DFT results

wurtzite AlN (P63mc), Ca on Al's site next to Ga on Al's site, charge 0, spin 1/2, about C1 symmetry, nucleus: Al with 4 N at 1.86 to 1.93 Å, 1.93 Å from the atom with the most spin
functional: HSE
remark: the isotropic part lacks core polarization
²⁷Al isotropic hyperfine coupling constant: -22.1 MHz
axial part b of the aluminum-27 hyperfine interaction (A∥ = A$_{iso}$ + 2b): 0.93 MHz

alpha-Al$_{2}$O$_{3}$ (R$\bar{3}$c), C$_{\mathrm{O}}$-Ge$_{\mathrm{Al}}$ complex, charge +1, spin 1, about C1 symmetry, nucleus: Al with 5 O at 1.84 to 1.97 Å and 1 C at 1.98 Å, 1.98 Å from the atom with the most spin
functional: PBEsol on HSE06 geometries
remark: the isotropic part lacks core polarization
²⁷Al isotropic hyperfine coupling constant: 16.5 MHz
axial part b of the aluminum-27 hyperfine interaction (A∥ = A$_{iso}$ + 2b): 4.82 MHz

antiferrodistortive SrTiO$_{3}$, Al$_{\mathrm{Ti}}$-H$_{\mathrm{i}}$ complex, charge +1, spin 1/2, about C1 symmetry, nucleus: Al with 6 O at 1.85 to 2.06 Å and 1 H at 2.06 Å, part of the defect, 1.89 Å from the atom with the most spin
functional: PBEsol on HSE06 geometries
remark: some of the distortion may be the host's own; the isotropic part lacks core polarization
²⁷Al isotropic hyperfine coupling constant: -19.0 MHz
axial part b of the aluminum-27 hyperfine interaction (A∥ = A$_{iso}$ + 2b): -0.62 MHz